Computed values

Q: What does HSE06 (partly with r2SCAN force constants) + T-matrix and Boltzmann transport give for a Ta_Ga center in beta-Ga2O3 (1×10²⁰ cm⁻³ defects of charge +2 on octahedral gallium sites, 300 K, within the RTA, free-carrier scattering omitted) (remark: the same calculation in r2SCAN missed its lab check on dopants that give free carriers; the defect's scattering is probably a little low)?
A: The frequency up to which the spectral thermal conductivity integrates to 50% of κ_lat is 1.9 THz and the phonon mean free path at 50% cumulative thermal conductivity is 64 nm.

Q: What does scalar-relativistic r2SCAN give for an isolated system of one neutral carbon atom and one neutral indium atom (spin treatment: unrestricted, state: lowest found)?
A: The net number of unpaired electrons at 0.45 Å is 1, the net number of unpaired electrons at 0.5 Å is 1, the net number of unpaired electrons at 0.6 Å is 1, the net number of unpaired electrons at 0.7 Å is 1, the net number of unpaired electrons at 0.8 Å is 1 and the net number of unpaired electrons at 0.9 Å is 1.

Task: estimate the DFT (PBEsol) result for wurtzite-type GaN with calcium substituted on 8.33% and hafnium on 8.33% of the cation sites ((0001)-oriented film at +2% biaxial strain, single Ga40Ca4Hf4N48 special quasirandom structure) (remark: not checked against measurements).
Answer: open-circuit LA velocity along c, vL^D 6.65 km s⁻¹

Q: What does HSE06 ΔSCF on r2SCAN+rVV10 geometries give for an O atom (in C6H15O3Si; bonded to C and Si; one of 2 alike) of reacted Si(OEt)4 (split into C6H15O3Si (on Si) and C2H5O (on Si)) on adsorbate-free Si(100) with buckled Si-Si dimers in a p(2×2) arrangement (surface concentration Γ = 0.85 nm⁻²) (remark: not checked against measurements; other products may be lower)?
A: The shift in oxygen 1s binding energy from that of oxygen bonded to carbon and silicon in tetraethoxysilane vapour is 0.25 eV.